With MACE-MPA-0 (machine-learned potential), we obtain for chalcopyrite TlCuSe2 ((001) biaxial strain, ε = +0.75%) an energy relative to the unstrained cell of 0.360 meV/atom and a mean in-plane stress, positive in tension of 0.291 GPa. With GGA-PBE, we obtain for WNb3O8 (space group C2/m, no. 12) (uniaxial ε_[010] = +1.5%, ε_⊥ = 0) an energy relative to the unstrained cell of 3.319 meV/atom and a uniaxial stress, positive in tension of 5.200 GPa. With PET-OMAD-S (machine-learned potential), we obtain for ordered Hf0.5Zr0.5O2 (space group P-4m2, no. 115) (uniaxial ε_[100] = +2%, ε_⊥ = 0) an energy relative to the unstrained cell of 4.968 meV/atom and a uniaxial stress, positive in tension of 7.098 GPa. With PET-OMat-S (machine-learned potential), we obtain for In2Sc5N7 (space group C2/m, no. 12) ((001) biaxial strain, ε = -0.75%) an energy relative to the unstrained cell of 1.725 meV/atom and a mean in-plane stress, positive in tension of -3.111 GPa. With r²SCAN, we obtain for wurtzite H4NF ((0001) biaxial strain, ε = -1%) an energy relative to the unstrained cell of 0.198 meV/atom and a mean in-plane stress, positive in tension of -0.309 GPa. Calculations on ordered Hf0.75Ti0.25N (space group P21/m, no. 11) ((100) biaxial strain, ε = -1.2%) with PET-OMat-S (machine-learned potential) yield an energy relative to the unstrained cell of 4.890 meV/atom and a mean in-plane stress, positive in tension of -5.970 GPa. Calculations on ordered BaZr0.5Ti0.5O3 (space group P4/mmm, no. 123) (+2.25% shear, axes [001] and [100]) with GGA-PBEsol yield an energy relative to the unstrained cell of 2.208 meV/atom and a shear stress of 2.307 GPa. With GGA-PBEsol, we obtain for wurtzite aluminium phosphide (under uniaxial strain of +1% in the [11-20] direction) an energy relative to the unstrained cell of 0.768 meV/atom and a uniaxial stress, positive in tension of 1.199 GPa. Calculations on Cd6ZnSTe6 (space group Cm) (+1% biaxial strain in the (100) plane) with Stillinger-Weber (force field) yield an energy relative to the unstrained cell of 1.713 meV/atom and a mean in-plane stress, positive in tension of 0.859 GPa. Calculations on ordered Si2.5Ge1.5C (space group I-4m2, no. 119) ((001) biaxial strain, ε = +1%) with PET-OMAD-S (machine-learned potential) yield an energy relative to the unstrained cell of 1.991 meV/atom and a mean in-plane stress, positive in tension of 1.932 GPa. Calculations on GaInScN3 (space group Cm, no. 8) ((100)-plane biaxial strain: +1.6%, cell clamped out of plane) with PET-OMAD-S (machine-learned potential) yield an energy relative to the unstrained cell of 7.240 meV/atom and a mean in-plane stress, positive in tension of 5.141 GPa. With SevenNet-l3i5 (machine-learned potential), we obtain for Nb2Ti4C3N3 (space group Pm, no. 6) ((001)-plane biaxial strain: +1.6%, cell clamped out of plane) an energy relative to the unstrained cell of 9.698 meV/atom and a mean in-plane stress, positive in tension of 8.973 GPa. With LDA, we obtain for ordered Zr0.5Ti0.5O2 (space group Cmmm, no. 65) ((100) biaxial strain, ε = +1.6%) an energy relative to the unstrained cell of 9.603 meV/atom and a mean in-plane stress, positive in tension of 8.248 GPa. With LDA, we obtain for C (carbon) (space group R-3m, no. 166) ((0001) biaxial strain, ε = -2%) an energy relative to the unstrained cell of 29.72 meV/atom and a mean in-plane stress, positive in tension of -28.01 GPa. With r²SCAN, we obtain for TiWO4 (space group Pmmm, no. 47) ((100)-plane biaxial strain: +3%, cell clamped out of plane) (remark: doubtful) an energy relative to the unstrained cell of 32.15 meV/atom. Calculations on 3R-gallium(II) selenide ((0001)-plane biaxial strain: +1.5%, cell clamped out of plane) with PBE+D3(BJ) yield an energy relative to the unstrained cell of 3.467 meV/atom and a mean in-plane stress, positive in tension of 1.656 GPa. With PET-OMAD-S+D3(BJ) (machine-learned potential), we obtain for Sc2GaLaO6 (space group R3, no. 146) ((10-10) biaxial strain, ε = -1.2%) an energy relative to the unstrained cell of 2.389 meV/atom and a mean in-plane stress, positive in tension of -2.393 GPa. With GFN1-xTB (tight binding), we obtain for ordered In0.4Ga0.4Al0.2N (space group C2221, no. 20) (under uniaxial strain of +1% in the [010] direction) an energy relative to the unstrained cell of 0.348 meV/atom and a uniaxial stress, positive in tension of 0.763 GPa. With r2SCAN+D3(BJ), we obtain for 2H-tin(IV) sulfide ((0001) biaxial strain, ε = -3.6%) an energy relative to the unstrained cell of 33.86 meV/atom and a mean in-plane stress, positive in tension of -6.885 GPa. With GGA-PBEsol, we obtain for β-tridymite silicon dioxide ((0001) biaxial strain, ε = +1%) an energy relative to the unstrained cell of 2.768 meV/atom and a mean in-plane stress, positive in tension of 2.791 GPa. With SevenNet-0+D3(BJ) (machine-learned potential), we obtain for ordered In0.75Ga0.25Te0.5Se0.5 (space group P3m1, no. 156) (under uniaxial strain of +1% in the [1-100] direction) an energy relative to the unstrained cell of 0.367 meV/atom and a uniaxial stress, positive in tension of 0.387 GPa. Calculations on NbW2Mo3C6 (space group P3m1) (+4.5% uniaxial strain along [11-20], other dimensions held) with MACE-MPA-0 (machine-learned potential) yield an energy relative to the unstrained cell of 37.34 meV/atom and a uniaxial stress, positive in tension of 24.33 GPa. Calculations on SrMgF4 (strontium magnesium fluoride) (space group Cmc21, no. 36) ((001) biaxial strain, ε = -2%) with CHGNet 0.3.0 (machine-learned potential) yield an energy relative to the unstrained cell of 3.169 meV/atom and a mean in-plane stress, positive in tension of -1.883 GPa. With SevenNet-l3i5 (machine-learned potential), we obtain for ordered Ge0.5Si2.5N4 (space group I-4, no. 82) (under uniaxial strain of +1.5% in the [110] direction) an energy relative to the unstrained cell of 2.617 meV/atom and a uniaxial stress, positive in tension of 5.554 GPa. With MACE-MPA-0 (machine-learned potential), we obtain for TiSnPb2O6 (space group P4mm, no. 99) ((001) biaxial strain, ε = -1%) an energy relative to the unstrained cell of 0.942 meV/atom and a mean in-plane stress, positive in tension of -0.425 GPa. Calculations on Ga2InAs3 (space group I-4m2, no. 119) ((001)-plane biaxial strain: +2.4%, cell clamped out of plane) with PET-OMAD-S (machine-learned potential) yield an energy relative to the unstrained cell of 10.82 meV/atom and a mean in-plane stress, positive in tension of 2.809 GPa. Calculations on FeCu5Se6 (space group P3m1, no. 156) ((0001) biaxial strain, ε = +3%) with PET-OMat-S (machine-learned potential) yield an energy relative to the unstrained cell of 11.40 meV/atom and a mean in-plane stress, positive in tension of 2.980 GPa. With r²SCAN, we obtain for Ge3Si2 (space group R-3m) (+2.4% biaxial strain in the (0001) plane, other dimensions held) an energy relative to the unstrained cell of 15.90 meV/atom and a mean in-plane stress, positive in tension of 4.645 GPa. Calculations on Pd2Si (palladium silicide) (space group P-62m, no. 189) ((0001) biaxial strain, ε = -1%) with MACE-MPA-0 (machine-learned potential) yield an energy relative to the unstrained cell of 1.294 meV/atom and a mean in-plane stress, positive in tension of -1.458 GPa. With PET-OMAD-S (machine-learned potential), we obtain for PdPtTe4 (space group P21/c, no. 14) (under uniaxial strain of -1.2% in the [001] direction) an energy relative to the unstrained cell of 0.650 meV/atom and a uniaxial stress, positive in tension of -0.747 GPa. Calculations on GaNaSi2O6 clinopyroxene (under uniaxial strain of +1.5% in the [100] direction) with PET-OMAD-S (machine-learned potential) yield an energy relative to the unstrained cell of 1.123 meV/atom and a uniaxial stress, positive in tension of 2.264 GPa. Calculations on Ni2CuAl3 (space group Pm) (-0.75% biaxial strain in the (100) plane) with MACE-MPA-0 (machine-learned potential) yield an energy relative to the unstrained cell of 0.902 meV/atom and a mean in-plane stress, positive in tension of -1.503 GPa.